First-principles data

We ran r²SCAN on Ga2 Nb2 Sc1 [P4/mbm, tetragonal] and found that its optical absorption per unit volume of a small spherical particle in water between 400 and 700 nm is 14 μm²/μm³ and its optical absorption per unit volume of a small spherical particle in water between 700 and 1350 nm is 6.0 μm²/μm³.
We ran r²SCAN on Pd2 Sb1 Y5 [I4/mcm, tetragonal] and found that its optical absorption per unit volume of a small spherical particle in water between 400 and 700 nm is 23 μm²/μm³ and its optical absorption per unit volume of a small spherical particle in water between 700 and 1350 nm is 6.2 μm²/μm³.
When Au1 In2 Mg5 Pd2 [P4/mbm, tetragonal] is calculated with r²SCAN, the optical absorption per unit volume of a small spherical particle in water between 400 and 700 nm is 14 μm²/μm³ and the optical absorption per unit volume of a small spherical particle in water between 700 and 1350 nm is 1.6 μm²/μm³.
We ran r2SCAN+rVV10 on Au4 Ba1 Bi4 [P4_2/nmc, tetragonal] and found that its optical absorption per unit volume of a small spherical particle in water between 400 and 700 nm is 12 μm²/μm³ and its optical absorption per unit volume of a small spherical particle in water between 700 and 1350 nm is 3.9 μm²/μm³.